[hybrid DFT (HSE06)] stibnite antimony trisulfide, S-site I, on the 4c site with 3 Sb neighbours at a mean 2.63 Å: distance from the I atom to its nearest neighbour, Sb (charge +1) = 3.02 Å, displacement of the I atom from the lattice site (charge +1) = 0.36 Å, distance from the I atom to its nearest neighbour, Sb (charge -1) = 3.07 Å, displacement of the I atom from the lattice site (charge -1) = 0.37 Å